crystal	theory	remark	result
WS2 grown in a hydrogen ambient (10^−3.5 bar, 950 °C, anion share 0.6) with Nb at a doping level of 10^20.65 cm⁻³ and given a post-growth anneal at 600 °C	our DFT code (r²SCAN)	hydrogen from H2 or its compound with the anion, whichever gives it the lower chemical potential	log10 of the holes per cm³ 20.65; acceptor level 0.110 eV; log10 of the solubility per cm³ 20.65; supersaturation -0.00100 eV
lithium-doped CdTe with a dopant concentration of 10^16.9 cm⁻³, grown at 650 °C and anion share 1	our DFT code (r²SCAN)	-	log10 of the holes per cm³ 18.20; acceptor level 0.0498 eV; log10 of the compensating charge per cm³ 14.03; supersaturation -0.955 eV
GaAs, doped with 10^20 cm⁻³ Zn, grown at 900 °C with anion share 1	VASP (PBEsol with hybrid band edges)	-	log10 of the holes per cm³ 19.81; log10 of the solubility per cm³ 20.17; supersaturation -0.0742 eV
BAs grown in a hydrogen ambient (10^−1 bar, 900 °C, anion share 0) with Be at a doping level of 10^19.65 cm⁻³ and given a post-growth anneal at 700 °C	VASP (PBEsol with hybrid band edges)	-	log10 of the holes per cm³ 19.65; acceptor level 0.0474 eV; log10 of the compensating charge per cm³ 13.08; log10 of the solubility per cm³ 19.22; supersaturation 0.207 eV
thallium-doped SnSe with a dopant concentration of 10^19.68 cm⁻³, grown at 500 °C and anion share 1	VASP (PBEsol)	-	log10 of the holes per cm³ 20.15; acceptor level 0.00121 eV; log10 of the compensating charge per cm³ 13.58; supersaturation -0.465 eV
crystal of GaSe grown under hydrogen at 10^0 bar, anion share 1 and a temperature of 900 °C, with cadmium doping of 10^18 per cm³	VASP (PBEsol)	-	log10 of the holes per cm³ 17.79; log10 of the compensating charge per cm³ 16.94; supersaturation -0.110 eV
aluminum-doped 4H-SiC with a doping concentration of 10^20.2 cm⁻³, annealed at 1200 °C after growth at 1700 °C, an anion share of 1 and a hydrogen pressure of 10^−1 bar	our DFT code (r²SCAN)	hydrogen from H2 or its compound with the anion, whichever gives it the lower chemical potential	log10 of the holes per cm³ 19.77; log10 of the compensating charge per cm³ 15.64; supersaturation 0.0159 eV
sodium-doped SnSe with a dopant concentration of 10^18.35 cm⁻³, grown at 330 °C and anion share 1	our DFT code (r²SCAN)	-	log10 of the holes per cm³ 19.49; log10 of the solubility per cm³ 20.01; supersaturation -0.291 eV